{"compound": "near-interface Ge dangling bond with three Ge back-bonds at GeO2/Ge(001)", "system": "1.5 Å into the Ge from interface 2, total charge -1, reaction: Ge-H + H in a bond of the channel → bare Ge + H2", "method": "HISS", "remark": "one path at one site in one model; the bonds that change differ from those named; may include a change elsewhere in the stack; the products have a lower arrangement; not checked against measurements", "barrier height for the reverse reaction [eV]": 1.53, "ΔE_rxn [eV]": 0.15}